{"compound": "ferroelectric orthorhombic ZrO2", "system": "C dopant on an O site, site 4a: 0.13 0.43 0.36", "method": "r2SCAN with HSE06 band edges", "remark": "further charges may be stable", "E(+4/+3) - E_VBM [eV]": 2.41, "E_CBM - E(+4/+3) [eV]": 3.08, "E(+3/+2) - E_VBM [eV]": 2.65, "E_CBM - E(+3/+2) [eV]": 2.84, "E(+2/+1) - E_VBM [eV]": 2.95, "E_CBM - E(+2/+1) [eV]": 2.54}